DFT results

crystal & space group & case & method & remark & theoretical band gap Eg [eV] & observed \\
\hline
Sr2GaTaO6 & C2/m & on the lattice of Sr2InTaO6 & HSE06 hybrid DFT & - & 5.43 & - \\
SrTiV2O8 & P-3m1, trigonal & - & r2SCAN0 & - & 4.91 & - \\
Pb2CdSnS4 & R3m, rhombohedral & on the lattice of Pb2CdSnSe4 & HSE06 hybrid DFT & doubtful: a control may not isolate what it is meant to, or may not be quite as described & 1.34 & - \\
ZrMo2CN2 & Imm2, orthorhombic & - & SOGGA & - & 0.00 & - \\
Rb2HgSe & Fm-3m, cubic & - & SCAN & - & 2.21 & - \\
LuMo2Si2 & I4/mmm, tetragonal & - & HSEsol & - & 0.00 & - \\
A15 Cr3Ge & - & - & HSE06 hybrid DFT & - & 0.00 & band gap = 0 eV (A15, a metal, no gap) \\
SrSn4Se2S3 & Imm2, orthorhombic & - & HISS+SOC & - & 0.53 & - \\
Mg7ZnO8 & Cmmm, orthorhombic & - & GGA-PBEsol & - & 3.43 & - \\
Ba2SrSnO & P4/mmm, tetragonal & - & HSE06 hybrid DFT & - & 0.00 & - \\
Zr5Co & P4/mmm, tetragonal & +3% shear strain between [100] and [001] & r2SCAN meta-GGA & - & 0.00 & - \\
Ni3AuSn2 & P6/mmm & on the lattice of Ni3InSn2 & rSCAN & - & 0.00 & - \\
MgHgSeTe & Cm, monoclinic & on the lattice of MnHgSeTe & GGA-PBEsol & - & 0.00 & - \\
PdPt7In4 & P-1 & - & GGA-PBEsol & - & 0.00 & - \\
Ti4AlBi & C2/m, monoclinic & - & HISS & - & 0.00 & - \\
BaMnCoP2 & I-4m2, tetragonal & - & HSE06 hybrid DFT & - & 0.00 & - \\
Ir2CuZn5 & I4/mmm, tetragonal & on the lattice of Ni2CuZn5 & GGA-PBEsol & - & 0.00 & - \\
Cd2SnS2Te & P3m1, trigonal & - & r2SCAN meta-GGA & - & 0.00 & - \\
MgGe4Se5 & C2/m & - & HSE06 hybrid DFT & - & 0.79 & - \\
TaRh2 & Cmmm, orthorhombic & - & HSEsol+SOC & - & 0.00 & - \\
In2Ga2AlAs5 & Imm2 & - & r2SCAN+D3(BJ)-ATM & - & 0.84 & - \\
Zr3Ti2NbN6 & C2/m, monoclinic & - & GGA-PBEsol & - & 0.00 & - \\
NaK3Br4 & Cmmm, orthorhombic & - & MS1 & - & 5.08 & - \\
Sn2ZnN & P6_3/mmc, hexagonal & - & r2SCAN+SOC & - & 0.00 & - \\
NbSn2 & I4/mmm, tetragonal & - & HSE06 hybrid DFT & - & 0.00 & NbSn2 (Fddd): band gap = 0 eV (a metal, no gap) \\
Sn2PtS3Se3 & Cm, monoclinic & - & DD-RSH-CAM & - & 1.73 & - \\
Al5P3As2 & Imm2, orthorhombic & at 4 GPa & TPSSh & - & 1.93 & - \\
CsKIn2Pb2 & P4mm & +3.38% shear strain between [100] and [001] & r2SCAN meta-GGA & - & 0.00 & - \\
MAX-phase Zr2GaC & - & - & HSEsol & - & 0.00 & - \\
LaLu3Te4F4 & Imm2 & - & r2SCAN+D3(BJ)-ATM & - & 1.25 & - \\
IST & P-3m1, trigonal & - & DFT-LDA & - & 0.00 & - \\
KNaCaSn & F-43m, cubic & - & optB88-vdW & - & 0.75 & - \\